crystal & space group & case & theory & remark & result \\
\hline
CuAgHgGeS$_{4}$ & #82 & - & r²SCAN & - & volume per atom 21.4 Å³ per atom \\
γ-GaSe & R3m & -0.8% uniaxial strain along [11-20] & PET-MAD-S 1.6+D3(BJ) (machine-learned potential) & - & lowest ω$_{opt}$(Γ) (< 0 if imaginary) 58.12 cm⁻¹ \\
CdGa2GeAs4 & I-42m & - & HSE & - & theoretical smallest valence-to-conduction band gap at the same k-point 0.790 eV; reciprocal of the direction-averaged inverse hole effective mass 0.127 m₀ \\
corundum V2O3 & R-3c & +1% biaxial strain in the (11-20) plane & r²SCAN & doubtful & lowest ω$_{opt}$(Γ) (< 0 if imaginary) 163.3 cm⁻¹ \\
GeS$_{2}$ & #152 & - & r²SCAN & - & lowest ω$_{opt}$(Γ) (< 0 if imaginary) 57.09 cm⁻¹ \\
MgO & #166 & - & PET-MAD-S 1.6 (machine-learned potential) & - & energy difference ΔE vs. the rock salt (B1) structure 64.86 meV/atom \\
TiRu$_{2}$Al & #166 & on the lattice of MnRu2Al & AM05 & - & N(E) within ~0.4 eV of E$_{F}$ 0.787 states/eV per atom \\
BeCdO2 & I-42d & -2% uniaxial strain along [100] & DD-PBE0 & - & theoretical band gap E$_{g}$ 3.20 eV \\
BaCdPt2Ga & I-4m2 & - & HSE & - & bulk modulus B 80 GPa \\
BaPt$_{3}$Si$_{2}$ & #191 & on the lattice of BaPt3Ge2 & LAK & doubtful & N(E) within ~0.2 eV of E$_{F}$ 0.549 states/eV per atom \\
Li4CuSi & P4/mmm & - & r2SCAN+SOC & - & E$_{form}$ 0.19 eV atom⁻¹ \\
C & #227 & +3% biaxial strain in the (110) plane & GFN1-xTB (tight binding) & - & ΔE vs. the undeformed cell 40.71 meV/atom; mean in-plane normal stress in the tension-positive convention 37.07 GPa \\